[DFT-r2SCAN] Sc4AgIn2Ga (R-3m, #166): shear modulus = 27.7 GPa, Young's modulus = 74.3 GPa, Poisson ratio = 0.34, density = 5.82 g/cm³, hydrostatic bulk modulus = 79.0 GPa, universal anisotropy index = 5.7
[DFT-r2SCAN] La2PtCu3 (Pmm2, #25): shear modulus = 15.0 GPa, Young's modulus = 42.6 GPa, Poisson ratio = 0.41, density = 8.68 g/cm³, hydrostatic bulk modulus = 80.8 GPa, universal anisotropy index = 1.4